## LaFeSnO₅ (space group C2/c, No. 15)
r²SCAN+U+rVV10 results
highest magnetic moment on any atom: 3.75 Bohr magnetons
J_s: 0.00 T
energy by which FM order is favored over the best competing order: -11 meV per magnetic atom

## CoIr₂ (space group P6₃mc, No. 186)
r2SCAN meta-GGA results
bulk modulus B_0: 308 GPa

## Ca₃RhBi₃ (space group Immm, No. 71)
r²SCAN+rVV10 results
remark: the magnetic order is undecided
net spin moment: 0.08 μ_B/atom

## Ga₉As₈N (space group P1, No. 1)
HSE06 hybrid DFT results
theoretical band-gap energy: 0.73 eV

## Mn₃Co₄Ge (space group I4/mmm, No. 139)
r2SCAN meta-GGA results
net spin moment: 1.63 μ_B/atom

## Li₆Mn₂ON₂S (space group P4bm, No. 100)
r2SCAN meta-GGA results
highest magnetic moment on any atom: 3.45 Bohr magnetons
J_s: 0.00 T
energy by which FM order is favored over the best competing order: -940 meV per magnetic atom

## Ir₆Ge (space group P6₃/mmc, No. 194)
r2SCAN meta-GGA results
E_form: 0.10 eV per atom

## AcS₂ (space group C2/m, No. 12)
G0W0@r²SCAN results
minimum direct band gap E_g (G0W0 on r2SCAN): 2.71 eV
G₀W₀/r²SCAN gap difference E_g(direct) − E_g(fundamental): 0.56 eV

## (110)-oriented half-Heusler MnNiSb surface (space group F4̄3m, No. 216)
r2SCAN meta-GGA results
vacuum work function: 4.54 eV

## NbVMn₆ (space group Pm, No. 6)
r2SCAN meta-GGA results
remark: the magnetic order is undecided
highest magnetic moment on any atom: 3.59 Bohr magnetons
J_s: 0.30 T
absolute spin polarisation at the Fermi level: 10 %

## Ti₃Te₇ (space group P2₁/m, No. 11)
r²SCAN+rVV10 results
cell volume per atom: 27.8 A^3/atom

## (021)-oriented HfTi₂O surface (space group Cmmm, No. 65)
r2SCAN meta-GGA results
vacuum work function: 3.79 eV